Task: estimate the r2SCAN+U result for Al2MnO24P6Sb2 (#148).
Answer: volume scaling exponent of the magnetic moment 0.00 and B 87.3 GPa

Task: estimate the r2SCAN+rVV10 shifted to the HSE06 gap result for ordered AlSb0.5P0.5 (#115).
Answer: long-wavelength refractive index 2.96, optical dielectric constant 8.77, n(589 nm) 3.28, zero-frequency electronic birefringence Δn(0) 0.060, birefringence value (Δn) at λ = 589 nm 0.039 and absorption threshold for vertical transitions at α = 1 μm⁻¹ 2.03 eV

Task: estimate the r2SCAN+U+rVV10 result for Cl6CoKSc (#5).
Answer: mean energy of the filled chlorine 3p states measured from the valence band edge -1.69 eV

Q: What does r2SCAN+rVV10 give for Cl12H6Re (#2)?
A: The E_form is -0.68 eV per atom.

Task: estimate the r²SCAN result for Cr4InSe8 (#216).
Answer: indium 5s density of states at the Fermi energy per eV per indium atom 0.001, indium 5p density of states at the Fermi energy per eV per indium atom 0.017, chromium 3d density of states at the Fermi energy per eV per chromium atom 0.62 and selenium 4p density of states at the Fermi energy per eV per selenium atom 0.63

Task: estimate the r²SCAN result for AgPd2Se (#63).
Answer: real part of the relative permittivity at 633 nm -3.1 and imaginary part of the dielectric function at 633 nm 14

Task: estimate the r²SCAN result for HfVGa (Imma).
Answer: average Hf Bader charge 1.02 e, average V Bader charge 0.12 e and average Ga Bader charge -1.14 e

Q: What does HSE give for Hf3MnTe8 (#166)?
A: The calculated VBM–CBM gap is 0.00 eV.

Task: estimate the HSE result for Cl4LiRbSn (#11).
Answer: calculated Eg^dir 4.42 eV, calculated band gap including spin-orbit coupling 4.36 eV and calculated min. direct gap (incl. SOC) 4.36 eV

Task: estimate the r²SCAN result for ordered LiHf0.5Zr0.5ON (#123).
Answer: absolute value of eQV_zz/h at the hafnium nucleus 702 MHz, highest zero-field quadrupole resonance frequency of the Hf nuclei 150 MHz, EFG Vzz (Zr) -3.22 ×10²¹ V/m², ηQ(Zr) 0.00, absolute value of eQV_zz/h at the zirconium nucleus 13.7 MHz and highest zero-field quadrupole resonance frequency of the Zr nuclei 4.11 MHz

Task: estimate the r²SCAN result for NiMn2Te4 (Fd-3m).
Answer: N(EF) with SOC 0.58 per eV per atom

Task: estimate the r²SCAN result for tau-boride B6Co21V2.
Answer: ⟨V_Bader⟩(V) 9.5 Å³, ⟨V_Bader⟩(Co) 10.3 Å³ and ⟨V_Bader⟩(B) 7.3 Å³